Calculated properties

Within HSE06 + SOC, conduction electrons in YAuSn (P6₃mc, no. 186) is found to have a maximum power factor divided by relaxation time at 300 K of 4.3 ×10¹⁰ W/(m K² s), a maximum power factor divided by relaxation time at 600 K of 14 ×10¹⁰ W/(m K² s) and a maximum power factor divided by relaxation time at 900 K of 22 ×10¹⁰ W/(m K² s).
Within HSE06, electrons in DyCuW2O8 (P-1) is found to have a maximum power factor divided by relaxation time at 300 K of 8.8 ×10¹⁰ W/(m K² s), a maximum power factor divided by relaxation time at 600 K of 20 ×10¹⁰ W/(m K² s) and a maximum power factor divided by relaxation time at 900 K of 27 ×10¹⁰ W/(m K² s).
Within r2SCAN + SOC, conduction electrons in beta-lithium gallate is found to have a maximum power factor divided by relaxation time at 300 K of 2.7 ×10¹⁰ W/(m K² s), a maximum power factor divided by relaxation time at 600 K of 7.4 ×10¹⁰ W/(m K² s) and a maximum power factor divided by relaxation time at 900 K of 13 ×10¹⁰ W/(m K² s).
Holes in the valence band of ordered ZnSe₀.₈₇₅S₀.₁₂₅ (F4̄3m, no. 216) was studied in r2SCAN + SOC, where its maximum power factor per unit relaxation time (PF/τ) for Seebeck magnitudes ≥ 100 μV/K at 300 K equals 6.9 ×10¹⁰ W/(m K² s) and its maximum power factor per unit relaxation time (PF/τ) for Seebeck magnitudes ≥ 100 μV/K at 600 K equals 25 ×10¹⁰ W/(m K² s).